First-principles data

According to r²SCAN+U+rVV10, CoC2O4·2H2O (C2/c) has a Co 3d orbital occupancy per atom of 7.2, a Co 3d-band center vs. VBM (occupied states) of -2.14 eV, a H 1s orbital occupancy per atom of 0.4, a H 1s-band center vs. VBM (occupied states) of -7.72 eV, a C 2p orbital occupancy per atom of 1.9 and a C 2p-band center vs. VBM (occupied states) of -7.07 eV.

At the r2SCAN level, Pd8GaTe2 (Immm) shows a Pd 4d orbital occupancy per atom of 9.3, a centre of gravity of the occupied Pd 4d states with respect to the Fermi energy of -2.98 eV, a Ga 4s orbital occupancy per atom of 1.2, a centre of gravity of the occupied Ga 4s states with respect to the Fermi energy of -7.05 eV, a Ga 4p orbital occupancy per atom of 2.0 and a centre of gravity of the occupied Ga 4p states with respect to the Fermi energy of -3.93 eV.

At the r²SCAN+rVV10 level, trigonal La₂YBi₃ (P3̄m1) shows a Bi 6p orbital occupancy per atom of 3.8 and a centre of gravity of the occupied Bi 6p states with respect to the Fermi energy of -1.89 eV.

At the r²SCAN+rVV10 level, KF·2H2O (Pmc21) shows a F 2p orbital occupancy per atom of 5.7 and a F 2p-band center vs. VBM (occupied states) of -1.50 eV.

According to r2SCAN, tetragonal Ti₄CuGa₃ (P4/mmm) has a Ga 4p orbital occupancy per atom of 2.4 and a centre of gravity of the occupied Ga 4p states with respect to the Fermi energy of -3.29 eV.

At the r2SCAN level, tetragonal MgNi₇P₂ (I4/mmm) shows a Ni 3d orbital occupancy per atom of 8.9, a centre of gravity of the occupied Ni 3d states with respect to the Fermi energy of -2.13 eV, a P 3p orbital occupancy per atom of 3.9 and a centre of gravity of the occupied P 3p states with respect to the Fermi energy of -5.81 eV.

According to r2SCAN, hexagonal BaMg₂In₃ (P6₃/mmc) has a Ba 5p orbital occupancy per atom of 6.0, a centre of gravity of the occupied Ba 5p states with respect to the Fermi energy of -13.92 eV, an In 5s orbital occupancy per atom of 1.6, a centre of gravity of the occupied In 5s states with respect to the Fermi energy of -5.15 eV, an In 5p orbital occupancy per atom of 2.7 and a centre of gravity of the occupied In 5p states with respect to the Fermi energy of -2.18 eV.

According to r²SCAN+rVV10, monoclinic Na₂H₂P₂O₇·6H₂O (C2/c) has a H 1s orbital occupancy per atom of 0.4, a H 1s-band center vs. VBM (occupied states) of -6.13 eV, a P 3p orbital occupancy per atom of 1.1, a P 3p-band center vs. VBM (occupied states) of -5.00 eV, an O 2p orbital occupancy per atom of 5.0 and an O 2p-band center vs. VBM (occupied states) of -2.71 eV.

At the r²SCAN+rVV10 level, monoclinic InSnF₃ (P2₁/m) shows an In 5s orbital occupancy per atom of 1.6, an In 5s-band center vs. VBM (occupied states) of -2.51 eV, an In 5p orbital occupancy per atom of 0.7, an In 5p-band center vs. VBM (occupied states) of -4.01 eV, a Sn 5s orbital occupancy per atom of 1.6 and a Sn 5s-band center vs. VBM (occupied states) of -4.83 eV.

At the r²SCAN+rVV10 level, tetragonal RbEuBi (P4/nmm) shows a Rb 4p orbital occupancy per atom of 6.0, a Rb 4p-band center vs. VBM (occupied states) of -12.82 eV, a Eu 5d orbital occupancy per atom of 1.3, a Eu 4f orbital occupancy per atom of 6.9, a Eu 4f-band center vs. VBM (occupied states) of -0.08 eV and a Bi 6s orbital occupancy per atom of 1.6.

According to r2SCAN, LaZr2Pd9 (P4/mmm) has a Pd 4d orbital occupancy per atom of 9.3 and a centre of gravity of the occupied Pd 4d states with respect to the Fermi energy of -3.37 eV.

According to r²SCAN+rVV10, C12H15F3N4O2Sn (P-1) has a Sn 5s orbital occupancy per atom of 0.6, a Sn 5s-band center vs. VBM (occupied states) of -7.73 eV, a Sn 5p orbital occupancy per atom of 0.9, a Sn 5p-band center vs. VBM (occupied states) of -5.06 eV, a C 2p orbital occupancy per atom of 2.8 and a C 2p-band center vs. VBM (occupied states) of -4.54 eV.